Simulation summary

| Formula | System | Theory | Shortest Nb-Nb bond length in the cluster [Å] | Distance to the nearest surface O atom [Å] | net Bader charge of the cluster [e] | Cluster net spin magnetic moment from Hirshfeld analysis [μ_B] | Adhesion energy from a single-point free-cluster reference at the supported geometry (positive if bound) [eV] |
|---|---|---|---|---|---|---|---|
| adsorbed niobium cluster of 4 atoms on clean MgO(100) | lowest flat-lying form | r²SCAN+rVV10 | 2.40 | 2.20 | -0.11 | 1.8 | 4.85 |